Simulation summary

formula; system; functional; remark; result
amorphous SiO2 surface bearing 4.1 OH groups per nm²; "HfCl4 adsorbed on a full inhibitor layer of (dimethylamino)dimethyl(3,3,3-trifluoropropyl)silane (bound by SiMe2(C2H4CF3)(NMe2) + H* → SiC5H10F3* + C2H7N; 2.1 per nm²), supercell area of 1.45 nm²"; transition-state theory on r²SCAN+rVV10; "not checked against measurements; one patch of a glass that a learned potential made; the slab has a lower form; with estimated vibrations"; "Arrhenius E_des for intact molecular desorption at 250 °C 0.68 eV; lg(A/s⁻¹) for desorption of the undissociated molecule, T = 250 °C 17.3; log10(k_des/s⁻¹) for molecular desorption at 150 °C 9.2; log10(k_des/s⁻¹) for molecular desorption at 250 °C 10.8; log10(k_des/s⁻¹) for molecular desorption at 350 °C 11.8"
clean amorphous HfO2; "reaction Hf(NMe2)4 → Hf(NMe2)3* + NMe2* (Hf(NMe2)4 = tetrakis(dimethylamido)hafnium) at a full inhibitor layer of butanethiol (bound by BuSH → C4H9S* + H*; 0.8 per nm²), supercell area of 1.19 nm²"; r²SCAN+rVV10; "not checked against measurements; an unconfirmed saddle; one patch of a glass that a learned potential made"; "ΔE‡ relative to the separated reactants -1.95 eV; activation energy Ea referenced to the adsorbed state 1.31 eV; change in transition-state energy on inhibition, inhibited minus uninhibited, most favourable site on each surface 1.54 eV"